Computed values

Formula, Case, Functional, Remark, Result
otherwise hydrogen-terminated Si(110) surface, "band of the bend of SiH bonded to Ge and two Si (2 modes per cell) at the reacting site before the step SiH4(g) → SiH3* + H* (at two bonded surface atoms (bare Ge and bare Ge)), cell area 1.3 nm²", rev-vdW-DF2, -, harmonic wavenumber (intensity-weighted mean) 595 cm-1
clean Ru(0001), "reaction Hf(NMe2)4 → C8H23HfN4* + H* (by C-H scission; Hf(NMe2)4 = tetrakis(dimethylamido)hafnium) at a full inhibitor layer of 1,2,4-triazole (bound by triazole → C2H3N3*; 3.8 per nm²), 1.57 nm² supercell", rev-vdW-DF2//r²SCAN+rVV10, not checked against measurements, "transition-state energy (relative to the separated reactants) -0.13 eV; activation barrier (from the adsorbed state) 0.63 eV; shift of the transition-state energy by the inhibitor (inhibited less uninhibited surface, each at its best site) 2.71 eV; reaction energy (from the separated reactants to the adsorbed products) -0.32 eV"
low-density amorphous InGaZnO4 (4.75 g/cm³), "Zn atom (bonded to 4 O; 3.54 Å from the defect) at an O vacancy holding two H (charge 0; as two H on metals; the missing O was bonded to 2 In, 1 Ga and 1 Zn; nearest metals Zn at 2.0 Å, Ga at 2.4 Å, In at 2.5 Å, In at 2.5 Å and Ga at 3.3 Å)", DFT-r2SCAN, not checked against measurements; a learned potential made the glass; with the core hole its sign may differ, initial-state Zn 1s binding-energy shift (relative to its element's mean in the defect-free film) -0.21 eV; initial-state Zn 1s binding-energy shift (relative to the same atom without the defect) -0.27 eV
clean (10-10) face of GaN, "reaction NH3(g) → NH2* + H* (dissociative adsorption; NH2 goes to the Ga atom and H to the N atom) at two bonded surface atoms (bare Ga and bare N), 1.32 nm² surface cell", ωB97M-V//r²SCAN+rVV10, not checked against measurements; a state may be no true minimum, reaction energy (from the separated reactants to the product) -2.02 eV
"H2* on CH2CHCH2-precovered Mo(110), 1.8 CH2CHCH2 nm⁻²", surface cell area 1.12 nm², rev-vdW-DF2, -, shortest bond from adsorbate H to surface Mo 1.90 Å; H-H bond length within the adsorbate 0.87 Å
a-SiO2 with an OH site density of 4.1 sites/nm², "reaction O-H* + Ru(EtCp)2 → O-Ru(EtCp)* + EtCpH (Ru(EtCp)2 = bis(ethylcyclopentadienyl)ruthenium) at a full inhibitor layer of acetic acid (bound by AcOH + OH* → C2H3O2* + H2O; 3.4 per nm²), less one molecule per cell,, 1.45 nm² supercell", rev-vdW-DF2//r²SCAN+rVV10, not checked against measurements; one patch of a glass that a learned potential made; the slab has a lower form, transition-state energy (relative to the separated reactants) 1.18 eV; activation barrier (from the adsorbed state) 1.87 eV; reaction energy (from the separated reactants to the adsorbed products) 0.50 eV; reaction energy (from the separated reactants to the separated products) 1.74 eV
gaseous Mo(cod)(CO)⁻, "doublet, anion of: carbonyl(1,5-cyclooctadiene)molybdenum", r²SCAN-D4//ωB97X-D3(BJ), -, electronic energy of the quartet relative to the doublet 0.39 eV
surface reaction SiHCH3(a) → SiCH3(a) + H(a) on the Si termination of hexagonal MoSi2(10-11), -, harmonic transition-state theory on RPBE//rev-vdW-DF2, no saddle was found on the path, "log10 of the forward rate constant in s⁻¹ (200 °C) 13.0; log10 of the forward rate constant in s⁻¹ (300 °C) 13.1; log10 of the forward rate constant in s⁻¹ (400 °C) 13.1; log10 of the backward rate constant in s⁻¹ (300 °C, per site at unit coverages) 8.7"